Formula & Space group & Functional & Mean electron effective mass [m_e] \\
\hline
Ba$_{2}$SnTiO$_{6}$ & P4/mmm & revPBE & 0.29 \\